DFT results

Crystal	Symmetry	Case	Method	Remark	Result
A15 Ta3Sn	-	Pb substituting for Ta (Pb_Ta), 1 in 24	r2SCAN+SOC	-	mean density of states in a window of roughly ±0.4 eV centred on EF 0.703 states/eV per atom
Co4GaSe8	I-4m2	Te substituting for Se (4-fold site), 1 in 16	HSE06	-	substitution energy 0.56 eV
triclinic CuWO4	P-1	Ir substituting for Cu, 1 in 4	r2SCAN	not the ground state	mean density of states in a window of roughly ±0.4 eV centred on EF 0.201 states/eV per atom; spin polarisation of the electronic states near the Fermi level -86.92 %; M_tot per cell 2 μ_B; highest spin moment of any atom 0.571 μ_B
InI2	Pnna, orthorhombic	-	r2SCAN	-	computed lowest direct bandgap 2.075 eV